When an NbOI2-type monolayer of NbOClI (Cl and I on alternate bridges, with the metals paired across Cl) (relaxed from a polar start) is calculated with DFT-LDA (remark: the same calculation in r2SCAN+rVV10 missed its lab check; it has no polar well), the polar displacement of the metal atoms along the metal–oxygen chains is -0.001 Å.